We ran r²SCAN on tetragonal Sc4Ge2N (space group I4/mmm) and found that its nitrogen 2p occupation number per atom is 4.2 and its band center ε_2p − EF of occupied N states is -4.72 eV.
When rhombohedral K2PbSnCl6 (space group R3) is calculated with r2SCAN+rVV10, the potassium 3p occupation number per atom is 6.0, the centre of gravity of the occupied K 3p states with respect to the top of the valence band is -12.60 eV, the lead 6s occupation number per atom is 1.9, the centre of gravity of the occupied Pb 6s states with respect to the top of the valence band is -6.63 eV, the lead 6p occupation number per atom is 1.3 and the tin 5s occupation number per atom is 1.9.
When La6MgTe8 (space group Fm-3m) is calculated with r2SCAN+rVV10, the lanthanum 5d occupation number per atom is 2.1, the lanthanum 4f occupation number per atom is 0.2, the band center ε_4f − EF of occupied La states is -2.36 eV, the tellurium 5s occupation number per atom is 1.6, the band center ε_5s − EF of occupied Te states is -11.87 eV and the tellurium 5p occupation number per atom is 4.5.
When orthorhombic Nb14RhPt (space group Cmmm) is calculated with r²SCAN, the niobium 4d occupation number per atom is 4.2, the band center ε_4d − EF of occupied Nb states is -1.86 eV, the rhodium 4d occupation number per atom is 8.2, the band center ε_4d − EF of occupied Rh states is -3.21 eV, the platinum 5d occupation number per atom is 8.7 and the band center ε_5d − EF of occupied Pt states is -4.41 eV.
When monoclinic C10H6Br2Cl2CuF2N2 (space group P2_1/c) is calculated with r2SCAN+rVV10, the fluorine 2p occupation number per atom is 5.2 and the centre of gravity of the occupied F 2p states with respect to the top of the valence band is -6.53 eV.
When C15b NdMgNi4 is calculated with r²SCAN, the neodymium 5d occupation number per atom is 3.0, the band center ε_5d − EF of occupied Nd states is -2.59 eV, the nickel 3d occupation number per atom is 8.9 and the band center ε_3d − EF of occupied Ni states is -1.70 eV.
We ran r²SCAN on monoclinic Bi3In5S12 (space group C2/m) and found that its bismuth 6s occupation number per atom is 1.9, its centre of gravity of the occupied Bi 6s states with respect to the top of the valence band is -9.95 eV, its bismuth 6p occupation number per atom is 2.2, its indium 5s occupation number per atom is 0.9, its centre of gravity of the occupied In 5s states with respect to the top of the valence band is -5.87 eV and its indium 5p occupation number per atom is 1.5.
We ran r²SCAN on NaBrO4·H2O (space group C2/c) and found that its hydrogen 1s occupation number per atom is 0.3, its centre of gravity of the occupied H 1s states with respect to the top of the valence band is -5.80 eV, its bromine 4p occupation number per atom is 1.6, its centre of gravity of the occupied Br 4p states with respect to the top of the valence band is -5.96 eV, its oxygen 2p occupation number per atom is 4.8 and its centre of gravity of the occupied O 2p states with respect to the top of the valence band is -1.97 eV.